{"compound": "MoGeSi", "space_group": "C2/m", "system": "(110) surface, 6.0 Å film", "method": "PBEsol", "DOS within ~0.2 eV of EF [states/eV per atom]": 0.659}
{"compound": "NbMnGe₄", "system": "film, in (100) orientation,, ~8 Å slab cut parallel to {001} of the tetragonal parent structure, with Pb occupying the outermost Ge sites", "method": "r²SCAN", "net magnetization [μ_B/atom]": 0.48}
{"compound": "In3Al6CN8", "space_group": "P1", "system": "far pair", "method": "PBEsol", "remark": "doubtful: the reference from which the result counts may be unsound", "pair interaction energy (negative = attractive) [eV]": -0.113}
{"compound": "HgZnSe₂ (112̄0) surface", "space_group": "P3m1, no. 156", "system": "8.3 Å slab", "method": "PET-OMAD-S (machine-learned potential)", "surface energy per unit area [J m-2]": 0.19}